| crystal | space group | functional | stiffness matrix element C44 [GPa] | Poisson's ratio (Voigt–Reuss–Hill average) | longitudinal wave velocity of the polycrystalline aggregate [km s⁻¹] | polycrystalline transverse sound velocity [km s⁻¹] | elastic Debye temperature θ$_D$ [K] |
|---|---|---|---|---|---|---|---|
| AgY2ScC | P4/mmm | PET-MAD-S 1.6 (machine-learned potential) | 43.84 | 0.244 | 5.282 | 3.071 | 364.7 |